DFT results

crystal, space group, method, result
tetragonal Ag2CuSnS4, "I-4, #82", r2SCAN, elastic tensor component C11 78.5 GPa; elastic tensor component C12 61.9 GPa; elastic tensor component C13 58.7 GPa; elastic tensor component C33 75.4 GPa; elastic tensor component C44 23.0 GPa; elastic tensor component C66 26.6 GPa
triclinic C12H12Cl2CuN4O10, "P-1, #2", r2SCAN+rVV10, elastic tensor component C24 -10.6 GPa; elastic tensor component C25 2.6 GPa; elastic tensor component C26 -2.4 GPa; elastic tensor component C34 -9.3 GPa; elastic tensor component C35 -4.3 GPa; elastic tensor component C36 3.8 GPa
orthorhombic La2Pt3Ga2, "Cmcm, #63", r2SCAN, elastic tensor component C11 165 GPa; elastic tensor component C12 80.9 GPa; elastic tensor component C13 94.0 GPa; elastic tensor component C22 172 GPa; elastic tensor component C23 83.4 GPa; elastic tensor component C33 113 GPa
Ca4CuAg3, Pmm2, r2SCAN, elastic tensor component C44 22.8 GPa; elastic tensor component C55 17.7 GPa; elastic tensor component C66 22.2 GPa
cubic LaRu4Bi12, "Im-3, #204", r2SCAN+rVV10, elastic tensor component C11 174 GPa; elastic tensor component C12 44.7 GPa; elastic tensor component C44 29.3 GPa
orthorhombic ordered MgTe0.75S0.25, "Pmn21, #31", r2SCAN+rVV10, elastic tensor component C44 12.6 GPa; elastic tensor component C55 12.8 GPa; elastic tensor component C66 13.5 GPa
CaHf4Rh5, P4/mmm, r2SCAN, elastic tensor component C11 175 GPa; elastic tensor component C12 111 GPa; elastic tensor component C13 90.4 GPa; elastic tensor component C33 213 GPa; elastic tensor component C44 43.7 GPa; elastic tensor component C66 60.0 GPa
Ti3FeAs2, P-4m2, r2SCAN, elastic tensor component C11 193 GPa; elastic tensor component C12 155 GPa; elastic tensor component C13 82.3 GPa; elastic tensor component C33 276 GPa; elastic tensor component C44 57.6 GPa; elastic tensor component C66 127 GPa
orthorhombic Y5Co2Te2, "Cmcm, #63", r2SCAN+rVV10, elastic tensor component C44 42.3 GPa; elastic tensor component C55 32.3 GPa; elastic tensor component C66 43.7 GPa
Ca(H2SO4)2(HSO4)2, P-1, r2SCAN+rVV10, elastic tensor component C44 10.5 GPa; elastic tensor component C55 12.8 GPa; elastic tensor component C66 18.6 GPa; elastic tensor component C14 -0.5 GPa; elastic tensor component C15 2.7 GPa; elastic tensor component C16 4.3 GPa
Zr6Ga2C, P21/c, r2SCAN, elastic tensor component C44 75.6 GPa; elastic tensor component C55 56.2 GPa; elastic tensor component C66 50.2 GPa; elastic tensor component C15 -1.1 GPa; elastic tensor component C25 1.0 GPa; elastic tensor component C35 3.3 GPa
NbW2Se2S4, R3m, r2SCAN+rVV10, elastic tensor component C11 213 GPa; elastic tensor component C12 61.2 GPa; elastic tensor component C13 10.5 GPa; elastic tensor component C33 49.4 GPa; elastic tensor component C44 13.3 GPa; elastic tensor component C14 1.1 GPa